| Formula | Space group | System | Method | Remark | Result |
|---|---|---|---|---|---|
| rammelsbergite (NiAs2) | Pnnm | - | r²SCAN+rVV10 | - | density of states within about 0.2 eV of the Fermi energy 0.354 states/eV per atom |
| TaNbO2S2 | Cm | +2.4% biaxial strain in the (100) plane | PBE+D3(BJ) | - | density of states within about 0.2 eV of the Fermi energy 0.431 states/eV per atom; E_strained − E_unstrained 19.74 meV/atom; average in-plane stress (σxx + σyy)/2 (tensile > 0) 8.184 GPa |
| BaYCu2O5 | P4/mmm, No. 123 | -1.5% biaxial strain in the (001) plane | DFT-r2SCAN | - | density of states within about 0.2 eV of the Fermi energy 0.457 states/eV per atom; average in-plane stress (σxx + σyy)/2 (tensile > 0) -5.527 GPa |
| Cu3Sn | P6_3/mmc, No. 194 | +1.5% uniaxial strain along [1-100] | DFT-PBEsol | doubtful | density of states within about 0.2 eV of the Fermi energy 0.284 states/eV per atom |
| Sb2Te3 | C2/c, No. 15 | - | DFT (LDA) | - | density of states within about 0.2 eV of the Fermi energy 0.368 states/eV per atom |
| AuAg3 | Pmmn, No. 59 | -1.2% uniaxial strain along [010] | DFT-PBE | - | density of states within about 0.2 eV of the Fermi energy 0.246 states/eV per atom |
| TiNbGe4 | F222, No. 22 | - | DFT-PBE | - | density of states within about 0.2 eV of the Fermi energy 0.363 states/eV per atom |
| Ta3Si5 | P4/mmm, No. 123 | at 5 GPa | r²SCAN+rVV10 | - | density of states within about 0.2 eV of the Fermi energy 0.721 states/eV per atom |
| Fe3NiP4 | Pm, No. 6 | +3% uniaxial strain along [100], other dimensions held | DFT-PBEsol | - | density of states within about 0.2 eV of the Fermi energy 0.463 states/eV per atom; E_strained − E_unstrained 12.84 meV/atom; σ (uniaxial, tension positive) 11.98 GPa |
| NbMoS2Se2 | P3m1, No. 156 | - | r²SCAN+rVV10 | - | density of states within about 0.2 eV of the Fermi energy 0.451 states/eV per atom |
| Cd2BiCl | P-6m2, No. 187 | - | RPBE | - | density of states within about 0.2 eV of the Fermi energy 0.292 states/eV per atom; Fermi-surface average of vF 4.600 10⁵ m/s |
| CoNiGeSi | Pmm2, No. 25 | - | DFT-r2SCAN | doubtful: the average over energy may be far from the value at the Fermi level itself, and can even change the other way | density of states within about 0.2 eV of the Fermi energy 0.497 states/eV per atom |
| LiPt4Au2Cd | Pmmm, No. 47 | -1.2% biaxial strain in the (001) plane | DFT (LDA) | - | density of states within about 0.2 eV of the Fermi energy 0.500 states/eV per atom; E_strained − E_unstrained 3.567 meV/atom; average in-plane stress (σxx + σyy)/2 (tensile > 0) -2.798 GPa |
| ScNbSi2 | Pmc21 | -0.5% biaxial strain in the (001) plane | DFT-PBE | - | density of states within about 0.2 eV of the Fermi energy 0.267 states/eV per atom; E_strained − E_unstrained 0.753 meV/atom; average in-plane stress (σxx + σyy)/2 (tensile > 0) -1.337 GPa |
| Cs2TaBiS6 | Fm-3m, No. 225 | - | RPBE | - | density of states within about 0.2 eV of the Fermi energy 0.832 states/eV per atom |
| AgInPCl | P-6m2, No. 187 | at 2 GPa | SCAN | - | density of states within about 0.2 eV of the Fermi energy 0.454 states/eV per atom; Fermi-surface average of vF 5.679 10⁵ m/s |
| LaPd2As2 | I4/mmm, No. 139 | on the lattice of SrPd2As2 | WC | - | density of states within about 0.2 eV of the Fermi energy 0.341 states/eV per atom |
| PtIrGe2 | Pmc2_1, No. 26 | +1.6% biaxial strain in the (001) plane | DFT-PBEsol | - | density of states within about 0.2 eV of the Fermi energy 0.166 states/eV per atom; E_strained − E_unstrained 6.747 meV/atom; average in-plane stress (σxx + σyy)/2 (tensile > 0) 4.329 GPa |
| tetragonal WSi2 | I4/mmm, No. 139 | -2.25% uniaxial strain along [100] | DFT-PBE | - | density of states within about 0.2 eV of the Fermi energy 0.109 states/eV per atom; E_strained − E_unstrained 8.583 meV/atom; σ (uniaxial, tension positive) -8.994 GPa |
| δ1-MoN | - | - | DFT-PBE | - | density of states within about 0.2 eV of the Fermi energy 0.556 states/eV per atom; Fermi-surface average of vF 6.169 10⁵ m/s |
| Sr2Pd2In | C2/c, No. 15 | +0.8% uniaxial strain along [001] | DFT-r2SCAN | - | density of states within about 0.2 eV of the Fermi energy 0.377 states/eV per atom |
| LaInN2 | P4/mmm, No. 123 | - | DFT-PBEsol | - | density of states within about 0.2 eV of the Fermi energy 0.342 states/eV per atom; Fermi-surface average of vF 3.031 10⁵ m/s |
| Co2NiSi6 | P-3m1 | - | PW91 | - | density of states within about 0.2 eV of the Fermi energy 0.228 states/eV per atom |
| Co2ZrSi2 | I4/mmm, No. 139 | -1% biaxial strain in the (001) plane | DFT-PBE | - | density of states within about 0.2 eV of the Fermi energy 0.489 states/eV per atom; E_strained − E_unstrained 3.008 meV/atom; average in-plane stress (σxx + σyy)/2 (tensile > 0) -3.583 GPa |